Calculations on a freestanding (111)-oriented HfO2 thin film 5 cation layers thick, cut from the ferroelectric orthorhombic Pca2_1 phase (bulk P along [001], HF surface density of 4 per 45 Å² on each of the two faces) with r²SCAN+rVV10 (remark: not checked against measurements; some molecules are loosely bound and turn easily; sensitive to the arrangement of H; the k-mesh can miss a band edge) yield an electron affinity from the bulk CBM at the positive polar surface of 1.44 eV and a depth of the bulk conduction band minimum below the vacuum level of the negative polar face of 4.07 eV. With one-shot HSE06 on r²SCAN+rVV10 orbitals and geometries, we obtain for a free-standing (112) film of 8 cation layers cut from tetragonal (P42/nmc) ZrO2 (indexed on a 3.6 × 3.6 × 5.2 Å cell, at +1.5% biaxial strain, bare) (remark: not checked against measurements; it may have no barrier to the lower form; only metastable; the k-mesh can miss a band edge) an electron affinity from the bulk CBM, averaged over both surfaces of 2.06 eV. Calculations on a free-standing (-101) slab of monoclinic (P21/c) Hf0.5Zr0.5O2 with 8 cation layers (ordering: alternating Hf/Zr planes, in-plane lattice: relaxed, areas: as cut, adsorbates: none) with HSE06 on r²SCAN+rVV10 geometries (remark: not checked against measurements; the k-mesh can miss a band edge) yield an electron affinity from the bulk CBM, averaged over both surfaces of 2.16 eV.